At the r²SCAN+SOC level, Nb4B2SnS in P-6m2 (remark: doubtful: it includes the strain energy of another functional's geometry) shows a formation energy per atom of -0.77 eV atom⁻¹. According to PBEsol, a neutral Te-on-Si antisite in Mn3Si2Te6 in P-31c (44-atom cell, from the pure elements) (remark: not the ground state) has a defect formation enthalpy ΔHf of 0.60 eV. According to vdW-DF3-opt1, a Sr_La center in rhombohedral La6NbO12 in R-3 (on 1 of 12 sublattice sites) (remark: doubtful: it includes the strain energy of another functional's geometry) has a substitution energy of 3.81 eV. According to PBEsol, the (100) surface of InAl2NP2 in Imm2 (9.4 Å film) has an E_vac − E_CBM of 4.21 eV. According to PBEsol, the (10-11) surface of Li2UN2 in P-3m1 (10.5 Å film) has a surface energy per unit area of 0.99 J m-2. According to HISS, rhombohedral Ga8NP7 in R3 has a theoretical widest band gap in the vicinity of the Fermi level of 0.819 eV and a theoretical HOMO-LUMO gap of 0.819 eV. According to r²SCAN+SOC, an As_Ti center in anti-CdI2-type Ti2O (on 1 of 18 sublattice sites) has a DOS near EF (about ±0.4 eV) of 0.460 states/eV per atom. According to optPBE-vdW, a neutral Sb_Cu center in hexagonal Zr5CuSb3 in P63/mcm (cell size N_atoms = 36) has a DOS near EF (about ±0.4 eV) of 0.562 states/eV per atom. According to r²SCAN+SOC, a (010) slab of monoclinic Sc3In2Se6 in C2/m (5.8 Å slab) has a DOS near EF (about ±0.2 eV) of 0.763 states/eV per atom. At the HSE12s level, a (010) slab of orthorhombic MgNiSi in Pnma (9.9 Å slab) (remark: doubtful: it includes the strain energy of another functional's geometry) shows a surface energy per unit area of 1.48 J m-2. At the r²SCAN+rVV10 level, a Co_Bi center in trigonal SrBi2O6 in P-31m (on 1 of 6 sublattice sites) shows a substitution energy of 1.01 eV. According to vdW-DF, a (110) slab of tetragonal La8Zn in I4/mmm (7.5 Å slab) has a workfunction of 2.01 eV. At the mBJ level, a neutral Ga_As center in tetragonal Ga4NP2As in P-4m2 (cell size N_atoms = 32) (remark: doubtful: the moment doesn't fit the electron count, so bands are partly filled on this k-mesh) shows a M_tot per cell of 0.667 μ_B and a largest local spin magnetic moment μ_spin of 0.119 μ_B. According to HLE16, triclinic Li3Hg2In3Se3S5 in P1 has a hole eff. mass (directional harmonic avg.) of 0.848 m0. At the rVV10 level, a two-dimensional structure of trigonal Ni2Al2Se5 in P-3m1 (1L) (remark: not the ground state; doubtful) shows a workfunction of 4.06 eV. According to PET-OMat-S (machine-learned potential), Sn substituting for Al (next to 6 Al and 6 Ga) in Ga2Al3 in R-3m (1 in 21) has a substitution energy of 0.34 eV. At the r²SCAN+SOC level, a neutral Zr_Au center in tetragonal ZrAuGa2 in P4/mmm (cell size N_atoms = 32) shows a DOS near EF (about ±0.4 eV) of 0.355 states/eV per atom. At the SOGGA level, the (110) surface of Sc3Te4 in C2/m (7.8 Å film) shows a DOS near EF (about ±0.2 eV) of 0.683 states/eV per atom. At the r2SCAN level, trigonal VSnGe in P3212 shows a formation energy per atom of 0.07 eV atom⁻¹. According to r2SCAN, a (110) slab of tetragonal MgFe4Rh5 in P4/mmm (6.3 Å slab) has a surface energy per unit area of 2.11 J m-2. According to HSE12s, a (001) slab of tetragonal ZrTiSi in I4/mmm (7.3 Å slab) has a theoretical Eg of 0.00 eV. According to PBEsol, an In_Ti center in monoclinic CaTiGeO5 in C2/c (on 1 of 4 sublattice sites) has a substitution energy of 6.91 eV. According to LDA, a Zr_Sr center in hexagonal Sr2NiZn2P3 in P63/mmc (on 1 of 12 sublattice sites) (remark: doubtful) has a M_tot per cell of 0.001 μ_B and a largest local spin magnetic moment μ_spin of 0.001 μ_B. According to r²SCAN+SOC, a Zn_Ga center in tetragonal YPt6Ga in P4/mmm (on 1 of 4 sublattice sites) (remark: doubtful: it includes the strain energy of another functional's geometry) has a substitution energy of 0.29 eV.